Compound; Case; Theory; Remark; O 1s BE shift (initial state only) vs. mean O BE of the defect-free film [eV]; Change in the atom's initial-state O 1s binding energy on introducing the defect [eV]
amorphous In-Ga-Zn-O (In:Ga:Zn = 10:1:1); "O atom (bonded to 2 In and 1 Ga; 3.43 Å from the defect) at interstitial H (charge -1; as a hydroxyl; nearest metals In at 2.5 Å, In at 2.6 Å, In at 2.7 Å, In at 2.7 Å and In at 3.0 Å)"; r2SCAN; "not checked against measurements; a learned potential made the glass; it may ionize in a larger cell; metals trap two of the electrons, and in HSE06 such forms are almost never as stable as charge +1; includes a lasting rearrangement of the glass; without the cell's charged background, about 0.2 eV higher per unit of positive charge; with the core hole its sign may differ"; -0.15; -0.14
amorphous In-Ga-Zn-O (In:Ga:Zn = 4:1:1); "O atom (bonded to 2 In and 1 Ga; 3.85 Å from the defect) at an O vacancy (charge +2; the missing O was bonded to 4 In; nearest metals In at 2.0 Å, In at 2.6 Å, In at 2.6 Å, In at 2.7 Å and In at 3.6 Å)"; r2SCAN; "not checked against measurements; a learned potential made the glass; includes a lasting rearrangement of the glass; without the cell's charged background, about 0.2 eV higher per unit of positive charge; with the core hole its sign may differ"; 0.41; 0.13
amorphous ternary oxide containing indium and zinc in a mole ratio of 1 to 3; "O atom (bonded to 1 In and 3 Zn; 3.42 Å from the defect) at an O vacancy with one H 3.4 Å away (charge -1; as H on metal; the missing O was bonded to 4 Zn; the metals nearest to the vacant site are In at 1.8 Å, Zn at 1.9 Å, Zn at 1.9 Å, Zn at 2.7 Å and Zn at 3.1 Å)"; r2SCAN; "not checked against measurements; a learned potential made the glass; it may ionize in a larger cell; metals trap two of the electrons, and in HSE06 such forms are almost never as stable as charge +1; without the cell's charged background, about 0.2 eV higher per unit of positive charge; with the core hole its sign may differ"; -0.04; 0.02
amorphous In-Ga-Zn-O (In:Ga:Zn = 3:2:1); "O atom (of a hydroxyl; neighbours In at 2.14 Å (which has 5 O), In at 2.20 Å (6 O); H at 1.001 Å; 1.0 Å from the defect) at interstitial H (charge -1; as a hydroxyl; nearest metals Ga at 2.3 Å, In at 2.3 Å, In at 2.6 Å, In at 2.9 Å and Ga at 2.9 Å)"; r2SCAN; "not checked against measurements; a learned potential made the glass; it may ionize in a larger cell; metals trap two of the electrons, and in HSE06 such forms are almost never as stable as charge +1; without the cell's charged background, about 0.2 eV higher per unit of positive charge; with the core hole its sign may differ"; 0.06; -0.30
amorphous In-Ga-Zn-O (In:Ga:Zn = 5:1:6); "O atom (bonded to 2 In, 1 Ga and 1 Zn; to 1 In, 1 Ga and 1 Zn without the defect; 3.62 Å from the defect) at interstitial H (charge -1; as a hydroxyl; nearest metals In at 2.6 Å, In at 2.6 Å, In at 2.6 Å, Ga at 2.7 Å and Zn at 2.9 Å)"; r2SCAN; "not checked against measurements; a learned potential made the glass; it may ionize in a larger cell; metals trap two of the electrons, and in HSE06 such forms are almost never as stable as charge +1; includes a lasting rearrangement of the glass; without the cell's charged background, about 0.2 eV higher per unit of positive charge; with the core hole its sign may differ"; 0.44; 0.24
amorphous ternary oxide containing gallium and zinc in a mole ratio of 5 to 1; "O atom (bonded to 3 Ga; 1.81 Å from the defect) at an O vacancy (charge 0; the missing O was bonded to 3 Ga; nearest metals Ga at 1.5 Å, Ga at 1.5 Å, Ga at 2.0 Å, Ga at 3.2 Å and Zn at 3.3 Å)"; r2SCAN; "not checked against measurements; a learned potential made the glass; with the core hole its sign may differ"; -0.47; 0.14
amorphous In-Ga-Zn-O (In:Ga:Zn = 1:3:6); "O atom (bonded to 2 Ga and 1 Zn; 3.77 Å from the defect) at an O vacancy (charge +2; the missing O was bonded to 1 Ga and 3 Zn; nearest metals Zn at 2.3 Å, Zn at 2.5 Å, Zn at 2.6 Å, Ga at 2.8 Å and Zn at 3.2 Å)"; r2SCAN; "not checked against measurements; a learned potential made the glass; includes a lasting rearrangement of the glass; without the cell's charged background, about 0.2 eV higher per unit of positive charge; with the core hole its sign may differ"; -0.01; 0.14
amorphous In-Ga-Zn oxide (In:Ga:Zn = 1:4:1); "O atom (bonded to 1 In and 3 Ga; 3.17 Å from the defect) at an O vacancy (charge +2; the missing O was bonded to 1 In, 1 Ga and 1 Zn; nearest metals Zn at 2.2 Å, In at 2.4 Å, Ga at 2.7 Å, Ga at 3.2 Å and Ga at 3.8 Å)"; r2SCAN; "not checked against measurements; a learned potential made the glass; without the cell's charged background, about 0.2 eV higher per unit of positive charge; with the core hole its sign may differ"; 0.47; 0.27
amorphous ternary oxide containing indium and gallium in a mole ratio of 1 to 2; "O atom (bonded to 2 In and 2 Ga; 3.04 Å from the defect) at an O vacancy holding two H (charge +2; as one H on metal and a hydroxyl; the missing O was bonded to 3 Ga; nearest metals Ga at 1.8 Å, Ga at 2.3 Å, Ga at 2.7 Å, Ga at 3.0 Å and Ga at 3.0 Å)"; r2SCAN; "not checked against measurements; a learned potential made the glass; without the cell's charged background, about 0.2 eV higher per unit of positive charge; with the core hole its sign may differ"; 0.38; -0.08
amorphous In-Ga oxide (In:Ga = 2:1); "O atom (bonded to 1 In and 2 Ga; 2.58 Å from the defect) at interstitial H (charge -1; as H on metal; nearest metals In at 1.7 Å, Ga at 2.6 Å, In at 2.8 Å, In at 3.0 Å and In at 3.4 Å)"; r2SCAN; "not checked against measurements; a learned potential made the glass; usually not the lowest form at this charge; includes a lasting rearrangement of the glass; without the cell's charged background, about 0.2 eV higher per unit of positive charge; with the core hole its sign may differ"; 0.49; -0.01
amorphous ternary oxide containing indium and gallium in a mole ratio of 3 to 1; "O atom (of a hydroxyl; neighbours In at 2.14 Å (which has 6 O), In at 2.24 Å (6 O); H at 0.982 Å; 0.98 Å from the defect) at interstitial H (charge -1; as a hydroxyl; nearest metals In at 2.6 Å, In at 2.6 Å, In at 2.7 Å, In at 2.7 Å and In at 3.1 Å)"; r2SCAN; "not checked against measurements; a learned potential made the glass; metals trap two of the electrons, and in HSE06 such forms are almost never as stable as charge +1; includes a lasting rearrangement of the glass; without the cell's charged background, about 0.2 eV higher per unit of positive charge; with the core hole its sign may differ"; 0.47; 0.93
amorphous In-Ga-Zn-O (In:Ga:Zn = 2:1:2); "O atom (bonded to 4 In; 3.94 Å from the defect) at interstitial H (charge -1; as a hydroxyl; nearest metals In at 2.6 Å, In at 2.6 Å, Zn at 2.8 Å, In at 2.9 Å and Zn at 3.1 Å)"; r2SCAN; "not checked against measurements; a learned potential made the glass; it may ionize in a larger cell; metals trap two of the electrons, and in HSE06 such forms are almost never as stable as charge +1; without the cell's charged background, about 0.2 eV higher per unit of positive charge; with the core hole its sign may differ"; 0.19; 0.03
amorphous Ga-Zn oxide (Ga:Zn = 1:2); "O atom (bonded to 2 Ga and 1 Zn; 3.30 Å from the defect) at an O vacancy holding two H (charge 0; as two H on metals; the missing O was bonded to 1 Ga and 3 Zn; nearest metals Ga at 1.8 Å, Zn at 2.1 Å, Zn at 2.2 Å, Zn at 3.1 Å and Zn at 3.2 Å)"; r2SCAN; "not checked against measurements; a learned potential made the glass; includes a lasting rearrangement of the glass; with the core hole its sign may differ"; -0.02; -0.05
amorphous ternary oxide containing gallium and zinc in a mole ratio of 1 to 1; "O atom (bonded to 1 Ga and 2 Zn; 3.57 Å from the defect) at an O vacancy holding one H (charge +1; as H on metal; the missing O was bonded to 1 Ga and 3 Zn; nearest metals Zn at 1.9 Å, Zn at 1.9 Å, Ga at 2.0 Å, Zn at 2.4 Å and Zn at 3.7 Å)"; r2SCAN; "not checked against measurements; a learned potential made the glass; without the cell's charged background, about 0.2 eV higher per unit of positive charge; with the core hole its sign may differ"; -0.06; 0.03
amorphous In-Ga-Zn-O (In:Ga:Zn = 2:3:1); "O atom (bonded to 1 In and 3 Ga; 3.05 Å from the defect) at interstitial H (charge +1; as a hydroxyl; nearest metals Ga at 2.5 Å, In at 2.6 Å, Ga at 2.7 Å, In at 2.9 Å and Ga at 2.9 Å)"; r2SCAN; "not checked against measurements; a learned potential made the glass; without the cell's charged background, about 0.2 eV higher per unit of positive charge; with the core hole its sign may differ"; 0.42; -0.02
Ga2O3 in the amorphous phase; "O atom (bonded to 2 Ga; 3.79 Å from the defect) at interstitial H (charge +1; as a hydroxyl; nearest metals Ga at 2.4 Å, Ga at 2.7 Å, Ga at 3.1 Å, Ga at 3.3 Å and Ga at 3.3 Å)"; r2SCAN; "not checked against measurements; a learned potential made the glass; without the cell's charged background, about 0.2 eV higher per unit of positive charge; with the core hole its sign may differ"; -1.02; 0.06
amorphous ternary oxide containing gallium and zinc in a mole ratio of 2 to 1; "O atom (bonded to 1 Ga and 2 Zn; 2.84 Å from the defect) at an O vacancy (charge +2; the missing O was bonded to 2 Ga and 1 Zn; nearest metals Zn at 2.2 Å, Ga at 2.9 Å, Ga at 3.4 Å, Ga at 3.4 Å and Zn at 3.4 Å)"; r2SCAN; "not checked against measurements; a learned potential made the glass; includes a lasting rearrangement of the glass; without the cell's charged background, about 0.2 eV higher per unit of positive charge; with the core hole its sign may differ"; -0.48; 0.11
In2O3 in the amorphous phase; "O atom (bonded to 4 In; 3.45 Å from the defect) at an O vacancy (charge 0; the missing O was bonded to 4 In; nearest metals In at 1.7 Å, In at 2.0 Å, In at 2.3 Å, In at 2.7 Å and In at 3.4 Å)"; r2SCAN; "not checked against measurements; a learned potential made the glass; with the core hole its sign may differ"; -0.06; -0.07
amorphous ternary oxide containing indium and zinc in a mole ratio of 5 to 1; "O atom (bonded to 4 In; 2.44 Å from the defect) at an O vacancy holding one H (charge +1; as H on metal; the missing O was bonded to 4 In; nearest metals In at 2.0 Å, In at 2.4 Å, In at 2.5 Å, In at 2.7 Å and Zn at 3.1 Å)"; r2SCAN; "not checked against measurements; a learned potential made the glass; without the cell's charged background, about 0.2 eV higher per unit of positive charge; with the core hole its sign may differ"; 0.19; 0.43
amorphous In-Ga-Zn-O (In:Ga:Zn = 2:1:1); "O atom (bonded to 2 In and 1 Ga; 2.75 Å from the defect) at an O vacancy with one H 2.3 Å away (charge -1; as H on metal; the missing O was bonded to 1 In, 1 Ga and 1 Zn; the metals nearest to the vacant site are Ga at 1.6 Å, In at 1.8 Å, Zn at 2.6 Å, Zn at 2.9 Å and Ga at 3.4 Å)"; r2SCAN; "not checked against measurements; a learned potential made the glass; metals trap two of the electrons, and in HSE06 such forms are almost never as stable as charge +1; without the cell's charged background, about 0.2 eV higher per unit of positive charge; with the core hole its sign may differ"; -0.43; -0.15
amorphous In-Ga oxide (In:Ga = 1:5); "O atom (bonded to 1 In and 2 Ga; 2.40 Å from the defect) at an O vacancy holding one H (charge -1; as H on metal; the missing O was bonded to 1 In and 2 Ga; nearest metals Ga at 1.6 Å, In at 1.7 Å, Ga at 2.2 Å, Ga at 3.3 Å and In at 3.4 Å)"; r2SCAN; "not checked against measurements; a learned potential made the glass; metals trap two of the electrons, and in HSE06 such forms are almost never as stable as charge +1; includes a lasting rearrangement of the glass; without the cell's charged background, about 0.2 eV higher per unit of positive charge; with the core hole its sign may differ"; 0.06; 0.28
amorphous In-Ga-Zn-O (In:Ga:Zn = 1:3:2); "O atom (bonded to 2 Ga and 1 Zn; 2.73 Å from the defect) at interstitial H (charge +1; as a hydroxyl; nearest metals Zn at 2.5 Å, Zn at 2.5 Å, In at 2.6 Å, In at 2.7 Å and In at 2.8 Å)"; r2SCAN; "not checked against measurements; a learned potential made the glass; without the cell's charged background, about 0.2 eV higher per unit of positive charge; with the core hole its sign may differ"; 0.26; 0.19
amorphous In-Ga-Zn-O (In:Ga:Zn = 3:1:1); "O atom (neighbours In at 2.08 Å (which has 5 O), In at 2.20 Å (6 O), In at 2.22 Å (5 O), In at 2.34 Å (5 O); 2.47 Å from the defect) at an O vacancy (charge +2; the missing O was bonded to 3 In and 1 Zn; nearest metals In at 2.2 Å, In at 2.4 Å, Zn at 2.7 Å, In at 2.7 Å and Zn at 2.9 Å)"; r2SCAN; "not checked against measurements; a learned potential made the glass; without the cell's charged background, about 0.2 eV higher per unit of positive charge; with the core hole its sign may differ"; 0.79; 0.49
amorphous InGaZnO4; "O atom (bonded to 1 In, 1 Ga and 1 Zn; 2.84 Å from the defect) at an O vacancy with one H 4.2 Å away (charge -1; as H on metal; the missing O was bonded to 2 In, 1 Ga and 1 Zn; the metals nearest to the vacant site are In at 1.6 Å, In at 2.0 Å, Zn at 2.2 Å, Ga at 3.3 Å and Ga at 3.4 Å)"; r2SCAN; "not checked against measurements; a learned potential made the glass; metals trap two of the electrons, and in HSE06 such forms are almost never as stable as charge +1; without the cell's charged background, about 0.2 eV higher per unit of positive charge; with the core hole its sign may differ"; 0.09; 0.11